Simulation summary

Calculations on BaGe₂Zn₂ (I4/mmm, no. 139) with r²SCAN yield a magnitude of CQ(Zn) of 5.34 MHz, a position of the highest-frequency peak in the zinc NQR spectrum of 1.60 MHz, a main component Vzz of the EFG tensor at Ge of 8.06 ×10²¹ V/m², a quadrupole asymmetry parameter for germanium of 0.00, a magnitude of CQ(Ge) of 38.2 MHz and a position of the highest-frequency peak in the germanium NQR spectrum of 6.37 MHz.
Calculations on Na4CrTi3S8 (R3m) with r²SCAN yield a magnitude of CQ(Ti) of 20.6 MHz and a position of the highest-frequency peak in the titanium NQR spectrum of 4.41 MHz.
With r²SCAN, we obtain for Ba₂O₂Sb₂Zn₃ (I4/mmm, no. 139) a magnitude of CQ(Sb) of 71.7 MHz, a position of the highest-frequency peak in the antimony NQR spectrum of 21.5 MHz, a main component Vzz of the EFG tensor at O of 8.26 ×10²¹ V/m², a quadrupole asymmetry parameter for oxygen of 0.35, a magnitude of CQ(O) of 5.12 MHz and a position of the highest-frequency peak in the oxygen NQR spectrum of 1.50 MHz.
With r²SCAN, we obtain for Hf2NbAl (P4/mmm) a magnitude of CQ(Nb) of 19.2 MHz, a position of the highest-frequency peak in the niobium NQR spectrum of 3.10 MHz, a main component Vzz of the EFG tensor at Al of -0.18 ×10²¹ V/m², a quadrupole asymmetry parameter for aluminum of 0.46, a magnitude of CQ(Al) of 0.623 MHz and a position of the highest-frequency peak in the aluminum NQR spectrum of 0.180 MHz.
With r²SCAN, we obtain for Ti6C3O2N (C2/m) a magnitude of CQ(N) of 0.221 MHz and a position of the highest-frequency peak in the nitrogen NQR spectrum of 0.204 MHz.
With r²SCAN, we obtain for N₈Nb₃Sc₃Ti (R3̄m, no. 166) a magnitude of CQ(Ti) of 7.92 MHz, a position of the highest-frequency peak in the titanium NQR spectrum of 1.70 MHz, a main component Vzz of the EFG tensor at Nb of 1.88 ×10²¹ V/m², a quadrupole asymmetry parameter for niobium of 0.46, a magnitude of CQ(Nb) of 14.6 MHz and a position of the highest-frequency peak in the niobium NQR spectrum of 2.39 MHz.
Calculations on Fe₂HNaO₈P₂ (P1̄, no. 2) with r2SCAN+U yield a magnitude of CQ(H) of 0.175 MHz and a position of the highest-frequency peak in the hydrogen NQR spectrum of 0.138 MHz.
Calculations on La₂MgZn₆ (P3̄m1, no. 164) with r²SCAN yield a magnitude of CQ(Mg) of 3.13 MHz, a position of the highest-frequency peak in the magnesium NQR spectrum of 0.939 MHz, a main component Vzz of the EFG tensor at Zn of 2.59 ×10²¹ V/m², a quadrupole asymmetry parameter for zinc of 0.84, a magnitude of CQ(Zn) of 7.65 MHz and a position of the highest-frequency peak in the zinc NQR spectrum of 2.08 MHz.
With r2SCAN+rVV10, we obtain for CsK₂O₂Pd (Pnnm, no. 58) a magnitude of CQ(K) of 5.70 MHz, a position of the highest-frequency peak in the potassium NQR spectrum of 2.86 MHz, a main component Vzz of the EFG tensor at O of -8.25 ×10²¹ V/m², a quadrupole asymmetry parameter for oxygen of 0.39, a magnitude of CQ(O) of 5.10 MHz and a position of the highest-frequency peak in the oxygen NQR spectrum of 1.49 MHz.
Calculations on HfMo₄Nb (Cmmm, no. 65) with r²SCAN yield a magnitude of CQ(Nb) of 4.54 MHz and a position of the highest-frequency peak in the niobium NQR spectrum of 0.743 MHz.
Calculations on Br₃IPdRb₂ (Amm2, no. 38) with r2SCAN+rVV10 yield a magnitude of CQ(I) of 1010 MHz and a position of the highest-frequency peak in the iodine NQR spectrum of 303 MHz.
Calculations on C₇H₁₄N₄OS (P1̄, no. 2) with r2SCAN+rVV10 yield a magnitude of CQ(S) of 34.6 MHz and a position of the highest-frequency peak in the sulfur NQR spectrum of 18.7 MHz.
With r²SCAN, we obtain for BaHg₄K (Imm2, no. 44) a magnitude of CQ(Ba) of 26.6 MHz and a position of the highest-frequency peak in the barium NQR spectrum of 14.7 MHz.
With r2SCAN+rVV10, we obtain for Br₆GeK₄ (P4/mnc, no. 128) a magnitude of CQ(Ge) of 26.2 MHz and a position of the highest-frequency peak in the germanium NQR spectrum of 4.37 MHz.
With r²SCAN, we obtain for InNbPd₆ (P4/mmm, no. 123) a magnitude of CQ(In) of 22.9 MHz and a position of the highest-frequency peak in the indium NQR spectrum of 3.82 MHz.
Calculations on AlCu₂Ni₃ (P3̄m1, no. 164) with r²SCAN yield a magnitude of CQ(Al) of 1.61 MHz and a position of the highest-frequency peak in the aluminum NQR spectrum of 0.482 MHz.
With r2SCAN+rVV10, we obtain for C₁₆H₁₁BrO (Pc, no. 7) a magnitude of CQ(Br) of 537 MHz and a position of the highest-frequency peak in the bromine NQR spectrum of 269 MHz.
Calculations on CoV2O6·2H2O (Pnma) with r2SCAN+U yield a magnitude of CQ(V) of 5.04 MHz and a position of the highest-frequency peak in the vanadium NQR spectrum of 1.07 MHz.
Calculations on ScCm₂TaO₇ (Imma, no. 74) with r²SCAN yield a magnitude of CQ(Ta) of 2197 MHz and a position of the highest-frequency peak in the tantalum NQR spectrum of 466 MHz.
Calculations on Ba₂CuPPd₆ (R3̄m, no. 166) with r²SCAN yield a magnitude of CQ(Cu) of 35.3 MHz, a position of the highest-frequency peak in the copper NQR spectrum of 17.7 MHz, a main component Vzz of the EFG tensor at P of -4.33 ×10²¹ V/m² and a quadrupole asymmetry parameter for phosphorus of 0.00.
Calculations on LaNiOs (Imma) with r²SCAN yield a magnitude of CQ(Ni) of 15.9 MHz and a position of the highest-frequency peak in the nickel NQR spectrum of 8.15 MHz.
With r²SCAN, we obtain for Ag₅CaO₆Sb (P3̄1c, no. 163) a magnitude of CQ(Sb) of 1.56 MHz, a position of the highest-frequency peak in the antimony NQR spectrum of 0.468 MHz, a main component Vzz of the EFG tensor at O of 8.37 ×10²¹ V/m², a quadrupole asymmetry parameter for oxygen of 0.73, a magnitude of CQ(O) of 5.18 MHz and a position of the highest-frequency peak in the oxygen NQR spectrum of 1.43 MHz.
Calculations on B₂CoNb₂Ru₅ (P4/mbm, no. 127) with r²SCAN yield a magnitude of CQ(Co) of 18.8 MHz, a position of the highest-frequency peak in the cobalt NQR spectrum of 4.03 MHz, a main component Vzz of the EFG tensor at B of 0.23 ×10²¹ V/m², a quadrupole asymmetry parameter for boron of 0.51, a magnitude of CQ(B) of 0.221 MHz and a position of the highest-frequency peak in the boron NQR spectrum of 0.115 MHz.
Calculations on As₂CeGdO₂Zn₂ (P4mm, no. 99) with r²SCAN yield a magnitude of CQ(Zn) of 2.52 MHz, a position of the highest-frequency peak in the zinc NQR spectrum of 0.735 MHz, a main component Vzz of the EFG tensor at O of -0.88 ×10²¹ V/m², a quadrupole asymmetry parameter for oxygen of 0.01, a magnitude of CQ(O) of 0.547 MHz and a position of the highest-frequency peak in the oxygen NQR spectrum of 0.164 MHz.